Computed values

HSE predicts that Mg on Si's site next to interstitial K in alpha-quartz SiO2 (space group P3221) (in its lowest form at each charge) (remark: the supercell may bias an open shell's anisotropy; depends on the cell's size; not checked against measurements) has a transition level above the valence band top at a hydrostatic volume change of -1.5% (0/-1) of 2.203 eV, a transition level above the valence band top at a hydrostatic volume change of +1.5% (0/-1) of 2.153 eV, a transition level above the valence band top at -2% biaxial strain in the (001) plane (0/-1) of 2.225 eV, a transition level above the valence band top at -1% strain under uniaxial stress along [100] in the most favourable orientation (0/-1) of 2.180 eV and a transition level above the valence band top at +1% strain under uniaxial stress along [100] in the most favourable orientation (0/-1) of 2.166 eV.
HSE gives zirconium substituting for aluminum neighboring hydrogen at an interstitial site in alpha-alumina (space group R3̄c) (most stable configuration of each charge state) (remark: the supercell may bias an open shell's anisotropy; not checked against measurements) a transition level above the valence band top at a hydrostatic volume change of -1.5% (0/-1) of 7.054 eV, a transition level above the valence band top at a hydrostatic volume change of +1.5% (0/-1) of 6.928 eV, a transition level above the valence band top at -2% biaxial strain in the (001) plane (0/-1) of 7.092 eV, a transition level above the valence band top at +2% biaxial strain in the (001) plane (0/-1) of 6.685 eV, a transition level above the valence band top at -1% strain under uniaxial stress along [100] in the most favourable orientation (0/-1) of 7.000 eV and a transition level above the valence band top at +1% strain under uniaxial stress along [100] in the most favourable orientation (0/-1) of 6.926 eV.